formula; space group; case; theory; result
AuAg6Zn2; -; slab cut parallel to the (110) plane, about 11 Å thick (on the ordered crystal's own axes), with In for the outermost Ag; PBEsol; "mean nearest-neighbour (NN) spacing 2.637 Å; thickness between the outermost atoms 11.20 Å; nearest-neighbour distance from a substitution site to the rest of the slab 2.707 Å"
LaAgZn2; Pnma, orthorhombic; (100) face, 10.5 Å film; r2SCAN+SOC; DOS near EF (about ±0.2 eV) 0.682 states/eV per atom
CaMg2Rh; Pnma, orthorhombic; (010) face, 7.8 Å film; HISS; work function φ 3.15 eV
Ni3Al2; Fdd2, orthorhombic; -; MACE-MPA-0 (machine-learned potential); incompressibility 159 GPa